Simulation summary

[r²SCAN] In4PAsSb2 (Pmm2, no. 25), at 3 GPa: lowest optical phonon at the zone centre (negative if imaginary) = 30.48 cm⁻¹
[PET-OMAD-S (machine-learned potential)] Sn2VNb5 (P-4m2, no. 115): lowest optical phonon at the zone centre (negative if imaginary) = 85.47 cm⁻¹
[HSE06] PbMgNa2Se4 (I-4, no. 82), at 1 GPa: lowest optical phonon at the zone centre (negative if imaginary) = 53.74 cm⁻¹
[PET-OMat-S (machine-learned potential)] GaAlSb2 (Pmn21): lowest optical phonon at the zone centre (negative if imaginary) = 44.14 cm⁻¹, mean lattice thermal conductivity at 300 K = 23.83 W/(m K), mean lattice thermal conductivity at 300 K with a single isotope of each element = 24.19 W/(m K)
[GGA-PBEsol] MgHg2S3 (Cc): lowest optical phonon at the zone centre (negative if imaginary) = 23.43 cm⁻¹
[r²SCAN] Cd3ZnSe3Te (Cm), at 3 GPa: lowest optical phonon at the zone centre (negative if imaginary) = 22.03 cm⁻¹
[r²SCAN] CsAlSi (P-6m2): lowest optical phonon at the zone centre (negative if imaginary) = 70.95 cm⁻¹
[GGA-PBEsol] SnZn2GeN4 (I-4, no. 82), +1% uniaxial strain along [001]: lowest optical phonon at the zone centre (negative if imaginary) = 149.3 cm⁻¹, mean lattice thermal conductivity at 300 K = 43.93 W/(m K), lattice thermal conductivity across the c axis at 300 K = 42.87 W/(m K), lattice thermal conductivity along the c axis at 300 K = 46.06 W/(m K), mean lattice thermal conductivity at 300 K with a single isotope of each element = 47.83 W/(m K)
[LDA] LaKS2 (P6_3/mmc, no. 194): lowest optical phonon at the zone centre (negative if imaginary) = 40.76 cm⁻¹
[GGA-PBEsol] elpasolite-type AlNaCs2F6, -2% biaxial strain in the (001) plane: lowest optical phonon at the zone centre (negative if imaginary) = 80.40 cm⁻¹
[GGA-PBEsol] BiHgLiF6 (P3, no. 143), +1% uniaxial strain along [0001], other dimensions held: lowest optical phonon at the zone centre (negative if imaginary) = 51.90 cm⁻¹, mean electronic relative permittivity = 3.472, long-wavelength refractive index (mean over directions) = 1.863, birefringence (extraordinary less ordinary index) = 0.043
[r²SCAN] AuPd2RhMg4 (R-3m, no. 166), -2% uniaxial strain along [0001]: lowest optical phonon at the zone centre (negative if imaginary) = 78.27 cm⁻¹